{"compound": "krypton (Kr)", "space_group": "Im-3m, cubic", "method": "optB86b-vdW", "E − E_fcc [meV per atom]": 5.93}
{"compound": "xenon (Xe)", "space_group": "Im-3m, cubic", "method": "DFT-LDA", "E − E_fcc [meV per atom]": 12.07}